| formula | system | method | remark | adsorption energy before reaction (negative if bound) [eV] | reaction energy (from the separated reactants to the separated products) [eV] | reaction energy (from the separated reactants to the separated products, at the best site found) [eV] | reaction energy (from the separated reactants to the adsorbed products, before desorption) [eV] | desorption energy of the gaseous product [eV] |
|---|---|---|---|---|---|---|---|---|
| low-cristobalite SiO₂(101) carrying 4.9 single (Q³) SiOH groups per 100 Å² | reaction O-Ta(NMe2)2(OH)2* + H2O → O-Ta(NMe2)(OH)3* + HNMe2 (co-reactant's ligand exchange; following O-H* + Ta(NMe2)5 → O-Ta(NMe2)4* + HNMe2 and then O-Ta(NMe2)4* + H2O → O-Ta(NMe2)3(OH)* + HNMe2 and then O-Ta(NMe2)3(OH)* + H2O → O-Ta(NMe2)2(OH)2* + HNMe2; the grafted Ta is bonded to one O and one OH of the surface), 1.63 nm² surface cell | r²SCAN+rVV10 | not checked against measurements | -0.81 | -0.12 | -0.41 | -1.48 | 1.36 |